Computed values

At the DFT-PBE level, HfLa<sub>2</sub>N<sub>2</sub>O<sub>2</sub> (P-6m2) shows an electron effective mass of 0.90 m_e.

According to DFT-PBE, Sr2TiSnO6 (I4/m) (+2% uniaxial strain along [001]) has an electron effective mass of 0.56 m_e.